Formula; Symmetry; Case; Functional; Remark; Formation energy per atom relative to the parent bulk crystal at 0 K [eV atom⁻¹]; (E − E_bulk)/A at 0 K (A the nominal surface area) [J m⁻²]
hexagonal cobalt; P63/mmc, no. 194; freestanding 0.49-nm-thick (11-20)-oriented thin film, 4 ML thick; r2SCAN on rescaled PBEsol geometries; not checked against measurements; 0.668; 2.50
cubic iridium; Fm-3m, no. 225; isolated [111] nanowire with a diameter of 0.57 nm, made, 12 atoms/cell; RPBE on rescaled r2SCAN geometries; not checked against measurements; 1.731; 2.73